Calculated properties

Q: What does the Boltzmann equation for a metal (r2SCAN, scaled by Ziman's formula, with PBEsol's spin-orbit correction) give for Ta3Mo4Re (#123) (spin-orbit: if heavy)?
A: The ρ_ph(77 K) from Ziman's formula (r2SCAN, with any SOC correction) is 0.68 μΩ-cm.

Q: What does the Boltzmann equation for a metal (r2SCAN, scaled by Ziman's formula, with PBEsol's spin-orbit correction) give for Zr2Pd3Hg (#99)?
A: The ρ_ph(77 K) from Ziman's formula (r2SCAN, with any SOC correction) is 4.72 μΩ-cm.

Q: What does the Boltzmann equation for a metal (r2SCAN, scaled by Ziman's formula, with PBEsol's spin-orbit correction) give for Hf2ZnGe2As2 (P-4m2) (spin-orbit: if heavy)?
A: The ρ_ph(77 K) from Ziman's formula (r2SCAN, with any SOC correction) is 3.21 μΩ-cm.

Task: estimate the the Boltzmann equation for a metal (r2SCAN, scaled by Ziman's formula, with PBEsol's spin-orbit correction) result for Ta5W2Mo2B2 (Cmmm) (spin-orbit: if heavy).
Answer: ρ_ph(77 K) from Ziman's formula (r2SCAN, with any SOC correction) 1.12 μΩ-cm

Q: What does the Boltzmann equation for a metal (r2SCAN, scaled by Ziman's formula, with PBEsol's spin-orbit correction) give for Hf2CN (#141) (spin-orbit: if heavy)?
A: The ρ_ph(77 K) from Ziman's formula (r2SCAN, with any SOC correction) is 1.20 μΩ-cm.

Q: What does the Boltzmann equation for a metal (r2SCAN, scaled by Ziman's formula, with PBEsol's spin-orbit correction) give for HfBeSi (#194) (spin-orbit: if heavy)?
A: The ρ_ph(77 K) from Ziman's formula (r2SCAN, with any SOC correction) is 2.27 μΩ-cm.

Task: estimate the the Boltzmann equation for a metal (r2SCAN, scaled by Ziman's formula, with PBEsol's spin-orbit correction) result for Na4AgAu (I422) (spin-orbit: if heavy).
Answer: ρ_ph(77 K) from Ziman's formula (r2SCAN, with any SOC correction) 1.26 μΩ-cm

Q: What does the Boltzmann equation for a metal (r2SCAN, scaled by Ziman's formula, with PBEsol's spin-orbit correction) give for HfZr5N4 (#12)?
A: The ρ_ph(77 K) from Ziman's formula (r2SCAN, with any SOC correction) is 6.51 μΩ-cm.

Task: estimate the the Boltzmann equation for a metal (r2SCAN, scaled by Ziman's formula, with PBEsol's spin-orbit correction) result for tungsten diboride (#166) (spin-orbit: if heavy).
Answer: ρ_ph(77 K) from Ziman's formula (r2SCAN, with any SOC correction) 0.84 μΩ-cm

Q: What does the Boltzmann equation for a metal (r2SCAN, scaled by Ziman's formula, with PBEsol's spin-orbit correction) give for Ir4Zn3Al (#229) (spin-orbit: if heavy)?
A: The ρ_ph(77 K) from Ziman's formula (r2SCAN, with any SOC correction) is 1.36 μΩ-cm.

Q: What does the Boltzmann equation for a metal (r2SCAN, scaled by Ziman's formula, with PBEsol's spin-orbit correction) give for 1T-silicon ditelluride (#164)?
A: The ρ_ph(77 K) from Ziman's formula (r2SCAN, with any SOC correction) is 19.75 μΩ-cm.

Task: estimate the the Boltzmann equation for a metal (r2SCAN, scaled by Ziman's formula, with PBEsol's spin-orbit correction) result for Hf4CN3 (#221) (spin-orbit: if heavy).
Answer: ρ_ph(77 K) from Ziman's formula (r2SCAN, with any SOC correction) 1.88 μΩ-cm